Simulation summary

formula  system  theory  remark  segregation energy relative to a substitutional site in bulk Mo (negative = favorable segregation) [eV]
Ni at the Σ17 (530)[001] symmetric tilt grain boundary in bcc Mo  substituting on the most compressed Mo site, one solute atom per 0.87 nm²  r²SCAN  this method missed its lab check  -0.92